r²SCAN run on S3SeTe2Zn6 in C2, no. 5 finished: directionally averaged hole effective mass (harmonic mean) = 0.309 m_e, maximum zone-centre vibrational frequency of the computational cell = 291.3 cm-1, enthalpy of mixing ΔH_mix from the P-4m2 end members Zn2STe and Zn2SSe = 3.926 meV atom⁻¹
r²SCAN run on In2GaAlSb3As in P1 finished: directionally averaged hole effective mass (harmonic mean) = 0.084 m_e, maximum zone-centre vibrational frequency of the computational cell = 326.6 cm-1, enthalpy of mixing ΔH_mix from the I-4 end members In2GaAlAs4 and In2GaAlSb4 = 13.42 meV atom⁻¹
r²SCAN run on K2PSbSn2 in P3m1, no. 156 finished: directionally averaged hole effective mass (harmonic mean) = 0.244 m_e
PBEsol run on CdMg2Se4Zn in P-42m, no. 111 finished: directionally averaged hole effective mass (harmonic mean) = 0.429 m_e, GH = 17.40 GPa, VRH Young's modulus = 47.00 GPa, elastic stiffness constant C11 = 66.64 GPa, elastic stiffness constant C12 = 46.32 GPa
r2SCAN+D4 run on BrHNa2O in P2_1/m, no. 11 (remark: doubtful) finished: directionally averaged hole effective mass (harmonic mean) = 0.982 m_e
PBEsol run on FNa3O4Se in P-43m, no. 215 (remark: doubtful) finished: directionally averaged hole effective mass (harmonic mean) = 4.599 m_e
LDA run on Cd4MgSSe4 in R3m, no. 160 finished: directionally averaged hole effective mass (harmonic mean) = 0.204 m_e
mBJ run on InO7Si2Y in C2, no. 5 (remark: doubtful) finished: directionally averaged hole effective mass (harmonic mean) = 2.961 m_e
r2SCAN+D3(BJ) run on HfSe2Cl2 in P-1 (remark: doubtful) finished: directionally averaged hole effective mass (harmonic mean) = 2.364 m_e
PBEsol+D4 run on Rb2Li4PSb in Pmm2 (remark: doubtful) finished: directionally averaged hole effective mass (harmonic mean) = 0.367 m_e
MS-B86bl run on Cu2I4Zn in P-42m, no. 111 finished: directionally averaged hole effective mass (harmonic mean) = 0.683 m_e
r²SCAN run on magnesium metagermanate in R32, no. 155 (remark: doubtful: two programs disagree under PBEsol) finished: directionally averaged hole effective mass (harmonic mean) = 2.574 m_e